{"formula": "SiOCH model surface of methylated a-SiO₂ (2.8 Si-CH₃/nm², 1.4 OH/nm²)", "case": "bis(cyclopentadienyl)cobalt adsorbed on a full inhibitor layer of acetic acid (bound by AcOH + OH* → C2H3O2* + H2O; 0.7 per nm²), 1.45 nm² cell, gas at 10 Pa", "xc": "transition-state theory on r²SCAN+rVV10", "remark": "not checked against measurements; one patch of a glass that a learned potential made; the slab may have a lower form; with estimated vibrations", "log10 of the equilibrium fractional coverage by the intact molecule at 250 °C, ignoring reactions": -7.4}
{"formula": "cobalt–yttrium neutral-atom pair in isolation", "case": "lowest electronic state found, head-on collision, by centre-of-mass energy", "xc": "scalar-relativistic ωB97M-V", "remark": "not checked against measurements", "turning-point distance for a collision energy of 1000 eV [Å]": 0.591, "turning-point distance for a collision energy of 3000 eV [Å]": 0.4111}
{"formula": "gas-phase reaction WO → W + O", "xc": "PBE0-D3(BJ)", "remark": "not checked against measurements; spin-orbit coupling is treated only roughly; a ground state's spin is unsure", "bond strength as the dissociation enthalpy at T = 298 K [kJ/mol]": 644.5, "ΔS_rxn at 298 K and 1 bar [J/(mol K)]": 116}
{"formula": "plasma-free ALD of Rh metal on Rh(111) by successive pulses of Rh(CH₂CHCH₂)(CO)₂, O₂ and NH₃", "case": "doses: 10 Pa for 2 s then 100 Pa for 10 s then 100 Pa for 10 s, with 5 s purges", "xc": "a mean-field microkinetic model on r²SCAN+rVV10//rev-vdW-DF2 (worse than guessing on published processes)", "remark": "this model missed its lab check; depends on steps whose barriers are unknown; the model has no sink for the precursor's carbon, so any that stays limits growth; the slab's lower magnetic state isn't used; unlimited, CVD-like growth from an endless supply of gas, with solid C favoured", "net GPC (Rh, 300 °C) [atoms/nm²]": 8.2, "net GPC (Rh, 400 °C) [atoms/nm²]": 220}